Crystal; Symmetry; System; Theory; Remark; Result
Bi2S2Te; No. 160; -; RPA@r²SCAN; doubtful: it includes the strain energy of another functional's geometry; E_f -0.4 eV/atom
Pb2ZrO2Se2; I4/mmm; -; DFT (r2SCAN); -; B0 86 GPa
Au2NiSn; P4/mmm; -; SevenNet-l3i5 (machine-learned potential); -; E_f 0.0 eV/atom
CAuClSe; No. 63; -1.5% (010) biaxial strain; SevenNet-0+D3(BJ) (machine-learned potential); doubtful: it relaxed to a cell whose proportions differ from the given one's by over 8%; average volume per atom 31 Å³ per atom